DFT results

the reaction CH3N(CH)CH* → CH3NCH* + CH* on Pt(111) by rev-vdW-DF2 (remark: this method missed its lab check) => activation energy from the adsorbed reactant 1.12 eV
In and Gd co-doped wurtzite AlN (8.33% and 8.33% of cation sites, respectively), stress-free, one quasi-random Al40In4Gd4N48 cell by r2SCAN+rVV10 => effective coordination number of Al 4.0, mean bond length around Al 1.905 angstrom, effective coordination number of In 4.0, mean bond length around In 2.128 angstrom, effective coordination number of Gd 4.0, mean bond length around Gd 2.220 angstrom
α-cristobalite SiO2(101) with 4.9 single silanols per nm², band of the bend of OH bonded to Si (the lower in wavenumber of 2 such; one mode per cell) at the reacting site after the step O-H* + SiMe3(NEt2) → O-SiMe2(NEt2)* + CH4, 1.6 nm² cell by DFT-PBEsol (remark: not checked against measurements; the product may have lower forms) => IR intensity per cell with the field normal to the surface 1.3 km/mol
Mg at the Σ5 (310)[001] symmetric tilt grain boundary in fcc Rh, substituting for Rh, 4.38 solute atoms per nm² by PBEsol + Landauer transport (remark: the same calculation in r2SCAN missed its lab check on pure metals' clean boundaries; the solute changed the boundary's structure; may not be converged) => ΔRA relative to the clean boundary 0.010 fΩ m², Sharvin-corrected specific resistance 0.553 fΩ m², mean electron reflectivity 56.5 %, ballistic Landauer conductance per unit area 1.022 ×10¹⁵ S/m²
InF3 (01-12), reaction In(dmae)2* + F* + Hdmae(g) → In(dmae)3* + HF(g) (dmae = 2-dimethylaminoethoxide) at a top In atom (originally bonded to 6 F), 1.17 nm² cell by RPBE//r2SCAN+rVV10 (remark: not checked against measurements; crowded by its periodic images) => reaction energy for uptake of the ligand 1.29 eV
ordered Hf0.5Zr0.5O2 [Cmmm], In replacing Zr by r2SCAN with HSE06 band edges (remark: this method missed its lab check) => most positive stable charge 1 e
dangling bond on an As atom bonded to two Ga atoms and one In atom close to the In0.5Ga0.5As(110)/Al2O3 interface, 1.1 Å into the In0.5Ga0.5As from interface 2, the lower (110) face of In0.5Ga0.5As against Al2O3, total charge -1, reaction: As-H + H in a bond of the channel → bare As + H2 by DFT (r2SCAN) (remark: one path at one site in one model; the reactants have a lower arrangement; the products have a lower arrangement; not checked against measurements) => reaction energy -0.94 eV
aqueous equilibrium [Ga(C6H4O2)2(H2O)]⁻ + C6H4O2²⁻ ⇌ [Ga(C6H4O2)3]³⁻ + H2O, ligand, in any protonation state: catecholate by ωB97M-V/SMD//B3LYP-D4 with 12 explicit outer waters (remark: this method missed its lab check; the method's mean absolute error on like measurements is 2.5 log units) => decadic logarithm of the complexation constant at 25 °C 12.9, standard-state reaction Gibbs free energy (25 °C) -73.8 kJ mol⁻¹
interstitial chlorine in amorphous indium zinc oxide (In:Zn = 2:1), charge -1, as a chloride ion, with Cl bonded to Zn at 2.32 Å, Zn at 2.35 Å, In at 2.60 Å by DFT (r2SCAN) (remark: a learned potential made the glass) => highest harmonic vibrational frequency of the defect atoms (host fixed) 270 1/cm, Bader charge on that Cl atom -0.67 e
dissociation of Ru(cyclo[CCHCHCHCHCH])* into Ru* and cyclo[CCHCHCHCHCH]* on the Al/Ru-terminated RuAl(110) surface by RPBE//rev-vdW-DF2 (remark: an adsorbate's ring lies on the surface, and has nearly left its metal; the saddle has no imaginary mode on a rigid slab) => activation energy from the adsorbed reactant 1.53 eV
conversion of surface-bound CH3OH to surface-bound CH2OH and one H adatom on Ru(0001) with acac preadsorbed at an areal density of 2.5 nm⁻², 1.59 nm² cell, acac: acetylacetonate by optB88-vdW//rev-vdW-DF2 (remark: the same calculation in rev-vdW-DF2 missed its lab check on clean surfaces' barriers; the barrier may be too high, as the path starts above the reactants' lowest state) => activation energy from the adsorbed reactant 1.06 eV, reverse Ea relative to isolated adsorbed products 1.06 eV, transition-state level on the energy profile, with the gas-phase reactant as zero 0.17 eV
a-InGaO (In:Ga = 2:1), O atom (bonded to 2 In and 2 Ga at 1.90 to 2.30 Å), defect-free, quenched sample 5 by LAK on r2SCAN geometries (remark: such values missed their lab check; a learned potential made the glass; the sign means little, as η is near 1) => electric quadrupole coupling constant C_Q of the O-17 nucleus 1.90 MHz
the reaction tmeda* → CH3N(CH3)CH2CH2* + N(CH3)2* on Al-terminated Ni2Al3(10-11), tmeda: tetramethylethylenediamine by harmonic transition-state theory on optB88-vdW//rev-vdW-DF2 (remark: the same calculation in rev-vdW-DF2 missed its lab check on barriers) => 200 °C forward rate constant, log10(k/s⁻¹) 4.6, 300 °C forward rate constant, log10(k/s⁻¹) 6.3, 400 °C forward rate constant, log10(k/s⁻¹) 7.5, 300 °C reverse rate constant per site at unit coverages, log10(k/s⁻¹) -12.7, log10 of the reactive sticking coefficient at 300 °C 0.0
dissociation of adsorbed SiH3Cl into adsorbed SiH3 and Cl on PF3-precovered Co/Si-terminated CoSi(100) (4.3 PF3/nm²), 1.17 nm² cell by harmonic transition-state theory on RPBE//rev-vdW-DF2 => 300 °C reverse rate constant per site at unit coverages, log10(k/s⁻¹) 3.4, log10 of the unblocked reaction probability per gas-surface encounter at 300 °C (no blocking by the layer) -14.7
clean Si0.25Ge0.75(001)-2×1, band of the antisymmetric deformation of CH3 bonded to Si (2 modes per cell) at the reacting site after the step SiH3CH3(g) → SiH2CH3* + H* (at the two atoms of one dimer (bare Si and bare Si)), 2.5 nm² cell by r2SCAN+rVV10 (remark: the product may have lower forms) => mean harmonic wavenumber weighted by IR intensity 1439 1/cm, harmonic band position after H → D exchange 1038 1/cm
atomic Cl adsorbed on Al/Ir-terminated IrAl(110) precovered with 6.8 Al(CH3) per nm², 1.02 nm² cell by optB88-vdW//rev-vdW-DF2 (remark: the same calculation in rev-vdW-DF2 missed its lab check on clean surfaces; the layer rearranges into a higher form than its reference, and a lower one may exist; an adsorbed state may be short-lived) => binding energy to the surface (negative if bound) -1.81 eV, ΔΔE_ads vs. clean surface (positive = weaker binding) 1.44 eV
amorphous oxide with a metal composition of In:Ga:Zn = 5:1:3, O atom (bonded to 4 In; 3.54 Å from the defect) at an O vacancy holding one H (charge -1; as H on metal; the missing O was bonded to 2 In and 2 Zn; nearest metals In at 1.6 Å, In at 2.0 Å, Zn at 2.1 Å, Zn at 3.2 Å and Zn at 3.5 Å) by HSE06 on r2SCAN geometries (remark: such values missed their lab check; a learned potential made the glass; metals trap two of the electrons, and in HSE06 such forms are almost never as stable as charge +1; the sign means little, as η is near 1) => electric quadrupole coupling constant C_Q of the O-17 nucleus -2.74 MHz
rhombohedral BaTiO3, Y replacing Ba by DFT (r2SCAN) => nearest-neighbour distance dNN of Y (neighbour: O), charge +1 2.30 angstrom, magnitude of the Y displacement from its lattice site for defect charge +1 0.51 angstrom
Al2SbAs [P-4m2], C on Sb's site, an ordered alloy by r2SCAN+rVV10 with HSE06 band edges (remark: this method missed its lab check) => most positive stable charge 0.00 e, lower limit of the stable charge states -1 e
reaction Ir(CH2CHCHCH2)(Cp)* + O* → Ir(CH2CHCCH2)(Cp)* + OH* on Ir(211) precovered with 7.7 O per nm², 1.82 nm² cell by r2SCAN+rVV10//rev-vdW-DF2 (remark: the same calculation in rev-vdW-DF2 missed its lab check on clean surfaces' barriers) => transition-state energy relative to the separately adsorbed reactants 1.23 eV
the reaction MoH2Cp2* → MoH2(Cp)* + (Cp)* on Mo(110) precovered with 1.7 (Cp) per nm², 1.75 nm² cell by rev-vdW-DF2 (remark: this method missed its lab check on clean surfaces' barriers) => transition-state level on the energy profile, with the gas-phase reactant as zero -3.86 eV
ZrC [Fm-3m], Co migration by the vacancy mechanism, on C's site, paired with a vacancy of C, rich limits set by the pure elements or spontaneous vacancies, ignoring other compounds by PBEsol on r2SCAN geometries (remark: the same calculation in r2SCAN missed its lab check; diffusion in real samples may be far faster) => Q with thermal equilibrium vacancies (Zr-rich limit) 1.53 eV, Q with thermal equilibrium vacancies (C-rich limit) 2.50 eV
hexagonal TaSi2 [P6222], Nb replacing Si, rich limits set by the pure elements or spontaneous vacancies, ignoring other compounds by PBEsol on r2SCAN geometries (remark: not checked against measurements) => solution energy of Nb under Ta-rich conditions, relative to bulk Nb 1.35 eV, solution energy of Nb under Si-rich conditions, relative to bulk Nb 2.22 eV
amorphous In-Ga-Zn oxide (In:Ga:Zn = 1:4:1), O atom (bonded to 2 In and 1 Ga; 3.34 Å from the defect) at an O vacancy holding one H (charge +1; as H on metal; the missing O was bonded to 1 In and 2 Ga; nearest metals Ga at 1.8 Å, Ga at 1.9 Å, In at 2.4 Å, Ga at 3.2 Å and Ga at 3.5 Å) by LAK on r2SCAN geometries (remark: such values missed their lab check; a learned potential made the glass) => electric quadrupole coupling constant C_Q of the O-17 nucleus 5.00 MHz